Simulation summary

[r²SCAN+rVV10] C-doped monoclinic ZrO2 (P21/c) with C on 1.56% of anion sites and charge-compensating vacancies on 1.56% of O sites, stress-free, Zr32CO62 cell: average dynamical charge of Zr, Born (transverse) = 5.26 e, average dynamical charge of O, Born (transverse) = -2.66 e, average dynamical charge of C, Born (transverse) = -3.49 e